Simulation summary

Na2AgNiF6 in P21/c was studied in r2SCAN+U, where its μ_Ag equals -0.53 μ_B and its μ_Ni equals 1.67 μ_B.

VMoAs4 in Cm was studied in r2SCAN, where its μ_V equals 0.61 μ_B and its μ_Mo equals 0.17 μ_B.

Ba2NiReO6 in Fm-3m was studied in r2SCAN+U, where its μ_Ni equals 1.75 μ_B, its μ_Re equals 0.49 μ_B and its μ_O equals 0.05 μ_B. As measured, Ba2NiReO6 (six-layer hexagonal, P3m1) has an ordered moment of 1.6 μB (for Ni, along c, neutron powder diffraction).

CuCr4TiSe8 in F-43m was studied in r2SCAN, where its μ_Cu equals -0.11 μ_B, its μ_Cr equals 3.00 μ_B and its μ_Ti equals 0.89 μ_B.

CaMg30TiO32 in P4/mmm was studied in r2SCAN+U, where its μ_Ti equals 1.33 μ_B.

Within r2SCAN+rVV10, LaCeAg2Sb4 in P4mm is found to have a μ_Ce of 0.87 μ_B.

Rb3Ce3NpS8 in R-3m was studied in r2SCAN+rVV10, where its μ_Ce equals 0.96 μ_B and its μ_Np equals 3.01 μ_B.

Hf2ZrCo in P4/mmm was studied in r2SCAN, where its μ_Hf equals -0.04 μ_B and its μ_Co equals 1.46 μ_B.

Rb3Ba2PuO6 in C2/m was studied in r2SCAN+U, where its μ_Pu equals 2.84 μ_B.

PbMnCl6 in C2/c was studied in r2SCAN+U+rVV10, where its μ_Mn equals 3.14 μ_B.

Zr5InGa2 in I4/mcm was studied in r2SCAN, where its μ_In equals -0.06 μ_B and its μ_Ga equals -0.05 μ_B.

Mn3C2 in R-3c was studied in r2SCAN, where its μ_Mn equals 2.22 μ_B and its μ_C equals -0.25 μ_B.